{"compound": "bare TiN(100)", "system": "surface Ti atom (bonded to 5 N, and to N of the adsorbate; 0.1 Å below the adsorbate-free surface's top heavy atom) beside intact adsorbed trisilylamine, coverage 0.86 per nm²", "method": "PBEsol ΔSCF on r2SCAN+rVV10 geometries", "remark": "its lab check passed, but had no case like this; at best metastable, as a reacted form is lower", "Ti 2p3/2 CLS relative to the substrate component [eV]": -0.09}
{"compound": "bare TiSi2 (001) substrate (C54 phase)", "system": "surface Ti atom (bonded to H and 7 Si, and to Si of the adsorbate; level with the adsorbate-free surface's top heavy atom) beside reacted Si2H6 (split into 2 × SiH3 (on Si and Ti)), areal coverage of 0.64 per square nanometer", "method": "r2SCAN ΔSCF on r2SCAN+rVV10 geometries", "remark": "its lab check passed, but had no case like this; the thin slab distorts; the surface is metastable, as it has a lower form; other products may be lower", "Ti 2p3/2 CLS relative to the substrate component [eV]": 0.57, "initial-state contribution to the substrate-referenced titanium 2p3/2 binding-energy shift [eV]": 0.92, "final-state (screening) contribution to the Ti 2p3/2 binding energy shift from the substrate line [eV]": -0.35}